formula & space group & system & functional & remark & formation enthalpy [eV] \\
\hline
monoclinic TiAl2Cl8 & C2/c, no. 15 & neutral aluminum on the titanium site, 44-atom supercell, elemental reference states & vdW-DF2 & doubtful: it includes the strain energy of another functional's geometry & 1.73 \\
rhombohedral HfTiN2 & R3m, no. 160 & neutral nitrogen monovacancy (next to 3 Hf and 1 Ti), 28-atom supercell, elemental reference states & DFT (r2SCAN) & doubtful & 3.89 \\
tetragonal Ir2Ni3Cu3Al8 & P4mm, no. 99 & neutral iridium monovacancy (8-fold site), 32-atom supercell, elemental reference states & SCAN+rVV10 & doubtful: it includes the strain energy of another functional's geometry & 2.74 \\
trigonal CsScCdCl6 & P312, no. 149 & neutral native cadmium interstitial, 27-atom supercell, elemental reference states & DFT (r2SCAN) & - & 1.19 \\